{"formula": "Rb2LiCdF6", "sg": "Fm-3m", "case": "neutral Li-on-Cd antisite, 40-atom cell", "xc": "r2SCAN", "remark": "doubtful: the average over energy may be far from the value at the Fermi level itself, and can even change the other way", "near-Fermi-level density of states (DOS, window half-width ≈ 0.4 eV) [states/eV per atom]": 0.894}
{"formula": "orthorhombic SrGaSb", "sg": "Pnma", "case": "(100) slab, film thickness 12.1 Å", "xc": "HSE06", "remark": "doubtful: it includes the strain energy of another functional's geometry", "specific surface energy [J m⁻²]": 0.79}
{"formula": "monoclinic ordered Au₂MgSi₀.₅Ge₀.₅S₃Se", "sg": "Cm", "xc": "WC", "calculated band gap [eV]": 0.62}
{"formula": "orthorhombic ordered YTe₀.₁₂₅Se₀.₁₂₅S₀.₇₅", "sg": "Immm", "xc": "r2SCAN", "atomic volume [Å3/atom]": 22.6}
{"formula": "tetragonal Tl₂PtCl₅Br", "sg": "I4mm", "case": "(100) slab, film thickness 10.4 Å", "xc": "HSE06", "specific surface energy [J m⁻²]": 0.07}
{"formula": "AcLaS4", "case": "(010) film, about 8 Å thick (on the ordered crystal's own axes)", "xc": "HISS", "electron affinity (EA) [eV]": 2.29}
{"formula": "orthorhombic RbCuF₃", "sg": "Cmmm", "case": "strontium atom occupying a rubidium lattice site (SrRb), 1 out of 6", "xc": "PBEsol", "near-Fermi-level density of states (DOS, window half-width ≈ 0.4 eV) [states/eV per atom]": 0.362}
{"formula": "hexagonal Y₂Pt₃Cu", "sg": "P6₃/mmc", "xc": "HISS", "near-Fermi-level density of states (DOS, window half-width ≈ 0.4 eV) [states/eV per atom]": 0.309}